Simulation summary

MgMn2Pd5 (C2/m), silver substitutional on palladium (next to 2 Mg, 4 Mn and 6 Pd), 1 in 20 by DFT (PBEsol) (remark: doubtful: it relaxed to a cell whose proportions differ from the given one's by over 8%) => substitution energy 0.67 eV
Cu2WO4 (P-1), Ca substituting for Cu (site 1 of 5), 1 in 8 by HSE06 hybrid DFT => substitution energy -3.86 eV
ScTa2Al4 (I4/mmm), Hf substituting for Sc, 1 in 4 by DFT (PBEsol) => substitution energy 0.24 eV
Rb2NaScBr6 (I4/m), iodine substitutional on bromine (2-fold site), 1 in 30 by BLYP (remark: doubtful: it includes the strain energy of another functional's geometry) => substitution energy 0.67 eV
NbGe2 (P3_212), zinc substitutional on germanium, 1 in 18 by HSE06 hybrid DFT => substitution energy 0.29 eV
PtNiCu2 (I4/mmm), zinc substitutional on nickel, 1 in 8 by PET-OMat-S (machine-learned potential) => substitution energy -0.88 eV
ZnGaAsS (R3m), tin substitutional on gallium, 1 in 13 by PET-MAD-S 1.6+D3(BJ) (machine-learned potential) => substitution energy 1.27 eV
PdAl (P2_13), hafnium substitutional on palladium, 1 in 16 by r2SCAN+SOC (remark: doubtful) => substitution energy 2.35 eV
BaSrAl4 (F-43m), lanthanum substitutional on strontium, 1 in 4 by HSE06 hybrid DFT => substitution energy -0.97 eV
V6IrGe (Pm-3), Al substituting for Ge, 1 in 4 by HSE06 hybrid DFT => substitution energy 0.60 eV
Zr6AuBi2 (P31m), niobium substitutional on zirconium (11-fold site), 1 in 18 by r2SCAN meta-GGA => substitution energy 1.21 eV
Ra2CuPoO6 (Fm-3m), selenium substitutional on polonium, 1 in 4 by PET-MAD-S 1.6 (machine-learned potential) => substitution energy -0.34 eV